Q: What does PET-OMat-S+D3(BJ) (machine-learned potential) give for trigonal InGa3Te3Se in P3m1 (-0.75% (0001) biaxial strain)?
A: The lowest optical phonon at the zone centre (negative if imaginary) is 19.47 cm⁻¹.

Task: estimate the HSE06 result for anti-ThCr2Si2-type Gd2BiO2 (+2% (001) biaxial strain).
Answer: density of states within about 0.2 eV of the Fermi level 0.112 states/eV per atom, spin polarisation near the Fermi level -1.83 %, largest spin moment on one atom 6.938 μB, energy relative to the unstrained cell 8.992 meV/atom and mean in-plane stress, positive in tension 3.330 GPa

Q: What does r²SCAN+rVV10 give for Zn2SeCl2 in C2/m?
A: The volume is 20 Å³ per atom.

Task: estimate the PBEsol result for hexagonal SrMgAl4 in P6/mmm.
Answer: formation energy -0.1 eV per atom

Task: estimate the PBEsol result for Ag2CdZn3Ga2S8 in P1.
Answer: mean electronic relative permittivity 6.653 and long-wavelength refractive index (mean over directions) 2.579

Q: What does DD-PBE0 give for LiC2S2 in C2/m?
A: The computed smallest direct gap is 2.568 eV.

Task: estimate the HSE06 result for cubic Li2PtSb in F-43m.
Answer: computed band gap 0.0 eV

Q: What does PBEsol give for monoclinic YLu3Sb2Se2 in Cm (same cell size and shape as YLu3Sb2Te2) (remark: without LO-TO splitting)?
A: The highest zone-center phonon is 155 cm⁻¹.

Q: What does SCAN give for GaAlSb2 in P21/m (remark: doubtful: it includes the strain energy of another functional's geometry)?
A: The formation energy is -0.1 eV per atom.

Q: What does rVV10 give for monoclinic PtSSe in C2/m (remark: without LO-TO splitting)?
A: The highest zone-center phonon is 308 cm⁻¹.

Q: What does r²SCAN give for rhombohedral Ta2CoAl3 in R-3m (at a pressure of 2.5 GPa)?
A: The density of states within about 0.2 eV of the Fermi level is 0.741 states/eV per atom, the Drude plasma energy (mean over directions) is 3.428 eV, the Drude plasma energy (in the basal plane) is 3.328 eV, the resistivity times mean free path, ρλ (mean over directions) is 14.01 10⁻¹⁶ Ω m², the resistivity times mean free path, ρλ (in the basal plane) is 14.86 10⁻¹⁶ Ω m² and the resistivity times mean free path, ρλ (along c) is 12.57 10⁻¹⁶ Ω m².

Task: estimate the BEEF-vdW result for tetragonal CeCuOSe in P4/nmm.
Answer: volume 18 Å³ per atom